Simulation summary

ZrNiAuSi2 (space group I-4m2), cell parameters taken from ZrNiCuSi2 by r²SCAN → average nearest-neighbor distance ⟨dNN⟩ 2.376 Å, ⟨dNN⟩ (Au site, 4-fold coordination) 2.328 Å
InSH (space group P-6m2), cell parameters taken from ScSH by GGA-PBEsol → average nearest-neighbor distance ⟨dNN⟩ 2.216 Å, ⟨dNN⟩ (In site, 3-fold coordination) 2.001 Å
Ru3CoPtNi (space group P4mm), cell parameters taken from Fe3CoPtNi by GGA-PBEsol → average nearest-neighbor distance ⟨dNN⟩ 2.484 Å, ⟨dNN⟩ (Ru site, 12-fold coordination) 2.567 Å
CaV2O6 (space group C2/m), +2.4% (001) biaxial strain, out-of-plane dimension fixed by r²SCAN → average nearest-neighbor distance ⟨dNN⟩ 1.792 Å, smallest first-neighbour distance of vanadium 1.634 Å, largest V–ligand distance in the first coordination shell 1.965 Å
FeC6Ge2N6 (space group P-3), on the lattice of FeC6Sn2N6 by rev-vdW-DF2 → average nearest-neighbor distance ⟨dNN⟩ 1.334 Å, ⟨dNN⟩ (Ge site, 3-fold coordination) 2.011 Å
orthorhombic SnSe (space group Pnma), +3.38% shear deformation between [010] and [001] by r2SCAN+rVV10 → average nearest-neighbor distance ⟨dNN⟩ 2.756 Å, smallest first-neighbour distance of tin 2.756 Å, largest Sn–ligand distance in the first coordination shell 2.782 Å
TlInCdGeTe4 (space group I222), cell parameters taken from TlInCdGeSe4 by r²SCAN → average nearest-neighbor distance ⟨dNN⟩ 2.816 Å, ⟨dNN⟩ (Te site, 2-fold coordination) 2.703 Å
CaNi2AlSi (space group I-4m2), cell parameters taken from CaNi2AlGa by r²SCAN → average nearest-neighbor distance ⟨dNN⟩ 2.528 Å, ⟨dNN⟩ (Si site, 4-fold coordination) 2.383 Å
ZnSe, +2.4% shear deformation between [110] and [001] by HSE → average nearest-neighbor distance ⟨dNN⟩ 2.459 Å, smallest first-neighbour distance of zinc 2.459 Å, largest Zn–ligand distance in the first coordination shell 2.477 Å
Mg2Co2Ga (space group Immm), cell parameters taken from Mg2Pd2Ga by GGA-PBEsol → average nearest-neighbor distance ⟨dNN⟩ 2.611 Å, ⟨dNN⟩ (Co site, 10-fold coordination) 2.739 Å
Ca4TiN4 (space group P-1), -3% uniaxial strain along [001], other dimensions held by r²SCAN → average nearest-neighbor distance ⟨dNN⟩ 2.132 Å, smallest first-neighbour distance of titanium 1.925 Å, largest Ti–ligand distance in the first coordination shell 1.957 Å
PbHgSe2 (space group P4/mmm), cell parameters taken from PbHgTe2 by r²SCAN → average nearest-neighbor distance ⟨dNN⟩ 2.945 Å, ⟨dNN⟩ (Se site, 10-fold coordination) 3.518 Å